We ran r2SCAN+rVV10 on r2SCAN geometries on an additional lithium atom in the amorphous HfSiO<sub>4</sub> matrix (defect charge +1, ensemble average over cells) (remark: not checked against measurements; a learned potential made the glass) and found that its barrier to migrate 10 Å from its lowest site is 1.01 eV.